Bi2Sb2Se3Te2S in Cm was studied in PBE+D3(BJ), where its energy relative to the composition-weighted average of Bi2Sb2Se3Te3 and Bi2Sb2Se3S3 in their Cm forms equals 19.34 meV atom⁻¹.